Computed values

Task: estimate the HSE06 result for rock-salt VN (Fm-3m).
Answer: density of states within about 0.4 eV of the Fermi energy 0.585 states/eV per atom

Task: estimate the MACE-MPA-0 (machine-learned potential) result for BaSrAg8Zn2 (P-6m2, No. 187).
Answer: Debye temperature from elastic wave velocities 188.4 K

Q: What does LDA give for the (110) surface of VNi (P4/mmm) (7.0 Å film)?
A: The density of states within about 0.2 eV of the Fermi energy is 1.567 states/eV per atom.

Task: estimate the HSE06 result for the (010) CdZn3S3Se surface (Cm, No. 8) (film 3.9 angstroms in thickness).
Answer: average nearest-neighbour interatomic distance 2.301 angstrom, extent of the slab's atomic coordinates along the surface normal 2.440 angstrom and shortest nearest-neighbor distance 2.256 angstrom

Task: estimate the HSE12s result for the (100) TaCo3 surface (I4/mmm, No. 139) (film 9.0 angstroms in thickness) (remark: doubtful).
Answer: E_vac − E_F 4.22 eV

Task: estimate the r2SCAN result for the (100) surface of CaPtPdGa2 (P4/nmm) (8.2 Å film).
Answer: density of states within about 0.2 eV of the Fermi energy 0.418 states/eV per atom

Q: What does PBEsol give for a neutral missing rhodium atom in MgY2Rh (P4/mmm, No. 123) (32-atom cell, chemical potentials of the pure elements)?
A: The E_f is 1.76 eV.

Task: estimate the AM05 result for a neutral silicon antisite on the tantalum site (9-fold site) in Ta2Si (Pnma, No. 62) (in the silicon-rich limit, using a cell of 24 atoms) (remark: doubtful: it includes the strain energy of another functional's geometry).
Answer: E_f 1.40 eV

Task: estimate the r2SCAN result for a neutral P vacancy in tetragonal GeP (I4mm) (32-atom cell).
Answer: mean outward displacement of first-shell atoms from the defect site -0.072 angstrom and maximum host-atom displacement 0.540 angstrom

Task: estimate the vdW-DF2 result for the (100) CaMgTaN3 surface (P2_1/m, No. 11) (film 11.5 angstroms in thickness).
Answer: ionisation energy 2.68 eV

Q: What does MS-PBEl give for the (11-20) Mg2NiSi surface (P6_3/mmc, No. 194) (film 8.2 angstroms in thickness) (remark: doubtful: it includes the strain energy of another functional's geometry)?
A: The surface energy per unit area is 1.07 J/m^2.

Q: What does PBEsol give for the (100) surface of BaAg2Al2 (P4/nmm) (6.9 Å film)?
A: The density of states within about 0.2 eV of the Fermi energy is 0.710 states/eV per atom.

Task: estimate the r2SCAN result for the (100) SrTiIr surface (P4/nmm, No. 129) (film 4.3 angstroms in thickness).
Answer: E_vac − E_F 2.59 eV

Q: What does r2SCAN give for substitutional lead on the indium site in AgZn2InTe4 (I-42m, No. 121) (substituted fraction x = 1/4) (remark: doubtful)?
A: The calculated maximum gap around the Fermi energy is 0.419 eV.

Task: estimate the PBEsol result for Cu3AsS4 (P-43m, No. 215).
Answer: lattice constant a 5.226 angstrom

Task: estimate the DD-r2SCANH result for a neutral missing cadmium atom (site 1 of 3) in MgCd3Te4 (Pm, No. 6) (32-atom simulation cell) (remark: doubtful).
Answer: total spin moment m_s of the cell 2 μ_B